According to HSE06, MoAl2 in P6222 has a computed VBM–CBM gap of 0.0 eV. Measurements on MoAl2 (phase not stated) find a band gap of 0 eV (metallic, no gap).
At the r2SCAN level, NbBBi in Cmcm shows a density of 9.40 g cm⁻³, an energy above the lowest-energy combination of other phases of 251 meV/atom, a cohesive energy of 5.28 eV per atom and a N(EF) of 0.54 per eV per atom.
At the r2SCANh level, AgSc31Se32S16 in P-1 shows a net spin moment of 0.0 Bohr magnetons per atom.
At the r2SCAN level, the TiV2Au2C2 (0001) surface in R-3m (remark: on (0001), next to Au) shows a kinetic barrier to dissociative adsorption of H2O gas with the r2SCAN meta-GGA of 1.65 eV, a dissociation barrier of adsorbed H2O (r2SCAN) of 1.89 eV and a r2SCAN saddle-point energy for H2O dissociation of 1.65 eV.
At the r2SCAN+rVV10 level, the EuICl (0 1 2) surface in Pmmn (remark: perhaps lowered by a distortion) shows a specific surface energy of 0.0 J/m^2.
According to HSE06, Hg4CdS5 in P3m1 has a computed VBM–CBM gap of 0.7 eV.
According to r2SCAN, CaScMg7Sn in P4/mmm has an atomic volume of 24 Å3/atom.
At the r2SCAN level, the LiCa7Te8F48 (1 0 0) surface in I4mm shows a specific surface energy of 0.2 J/m^2.
According to HSE06, alpha-trigermanium tetranitride has a computed VBM–CBM gap of 3.9 eV.
At the r2SCAN level, Hf6W3Mo2Re6Zn in C2 shows a bulk modulus B0 of 236 GPa.
At the r2SCAN+rVV10 level, Bi3InS6 in Ia-3 shows a density of 5.87 g cm⁻³, an energy above the lowest-energy combination of other phases of 63 meV/atom and a cohesive energy of 3.33 eV per atom.
At the r2SCAN+rVV10 level, the Ac3Ge2C12 (0001) surface in P-3m1 shows a specific surface energy of 0.2 J/m^2.